transition-state theory on PBEsol with r2SCAN+rVV10's prefactor predicts that a single Co adatom on one layer of pseudomorphic Zn on Cu(111) (remark: not checked against measurements; the added element's arrangement is assumed; only a scale, as the barrier is under 3 kT) has a rate per path of hopping in the easiest direction (25 °C) of 2.5e+11 s⁻¹, a rate per path of hopping in the easiest direction (100 °C) of 4e+11 s⁻¹, a rate per path of hopping in the easiest direction (250 °C) of 7e+11 s⁻¹ and a rate per path of hopping in the easiest direction (400 °C) of 9.5e+11 s⁻¹.

transition-state theory on RPBE with PBEsol's prefactor predicts that a single Co adatom on one layer of pseudomorphic Ni on Ru(0001) (remark: not checked against measurements; it's partly embedded in the top layer; the added element's arrangement is assumed; only a scale, as the barrier is under 3 kT) has a rate per path of hopping in the easiest direction (400 °C) of 3.6e+11 s⁻¹.